First-principles data

Within PBEsol on r²SCAN geometries, diffusion of the Cu_N-V_N complex in Al1 N2 Ti1 (I41/amd) (an ordered alloy) (remark: not checked against measurements) is found to have a solute-vacancy binding energy (positive if they attract) of 0.68 eV.
Within optB86b-vdW on r²SCAN geometries, Ge diffusion via vacancies in Al3 Ti1 (I4/mmm) (on Al's site, paired with a vacancy of Al) (remark: not checked against measurements) is found to have a solute-vacancy binding energy (positive if they attract) of 0.12 eV.
Si migration by the vacancy mechanism in TaN (P-6m2) (on Ta's site, paired with a vacancy of Ta) was studied in r²SCAN (remark: not checked against measurements; a structure wasn't relaxed in its final electronic state), where its solute-vacancy binding energy (positive if they attract) equals 1.22 eV.
Within PBEsol on r²SCAN geometries, Na diffusion via vacancies in Si2 W1 (I4/mmm) (on Si's site, paired with a vacancy of Si) (remark: not checked against measurements; may not be converged with the cell's size) is found to have a solute-vacancy binding energy (positive if they attract) of 0.02 eV.
W migration by the vacancy mechanism in Ta2AlC (P63/mmc) (on Al's site, paired with a vacancy of Al) was studied in optB86b-vdW on r²SCAN geometries (remark: not checked against measurements), where its solute-vacancy binding energy (positive if they attract) equals 0.01 eV.
Cu diffusion via vacancies in C1 W2 (P-31m) (on W's site, paired with a vacancy of W) was studied in optB86b-vdW on r²SCAN geometries (remark: not checked against measurements), where its solute-vacancy binding energy (positive if they attract) equals 0.09 eV.
Li diffusion via vacancies in Al1 Ni1 (Pm-3m) (on Al's site, paired with a vacancy of Al) was studied in PBEsol on r²SCAN geometries (remark: not checked against measurements), where its solute-vacancy binding energy (positive if they attract) equals 0.02 eV.
Mn diffusion via vacancies in Al1 Ru1 (Pm-3m) (on Ru's site, paired with a vacancy of Ru) was studied in PBEsol on r²SCAN geometries (remark: not checked against measurements), where its solute-vacancy binding energy (positive if they attract) equals 0.05 eV.
Co migration by the vacancy mechanism in MoC (P-6m2) (on Mo's site, paired with a vacancy of Mo) was studied in optB86b-vdW on r²SCAN geometries (remark: not checked against measurements), where its solute-vacancy binding energy (positive if they attract) equals 0.19 eV.
Cu migration by the vacancy mechanism in ZrB2 (P6/mmm) (on Zr's site, paired with a vacancy of Zr) was studied in optB86b-vdW on r²SCAN geometries (remark: not checked against measurements; may not be converged with the cell's size), where its solute-vacancy binding energy (positive if they attract) equals -0.10 eV.
Cu diffusion via vacancies in Si2 Ta1 (P6222) (on Ta's site, paired with a vacancy of Ta) was studied in RPBE on r²SCAN geometries (remark: not checked against measurements), where its solute-vacancy binding energy (positive if they attract) equals 0.11 eV.
Mg diffusion via vacancies in Ni1 Si1 (Pnma) (on Si's site, paired with a vacancy of Si, axes b < a < c) was studied in optB86b-vdW on r²SCAN geometries (remark: not checked against measurements), where its solute-vacancy binding energy (positive if they attract) equals 0.00 eV.